DFT results

crystal & symmetry & functional & incompressibility [GPa] \\
\hline
trigonal Mo$_{3}$Co$_{2}$NiSi$_{3}$ & P3m1 & PET-OMat-S (machine-learned potential) & 179 \\